First-principles data

Formula	Space group	Functional	Energy of formation [eV per atom]
Cs3NdTm2Se6 (cesium neodymium thulium selenide)	C2/m, monoclinic	r2SCAN+rVV10	-2.02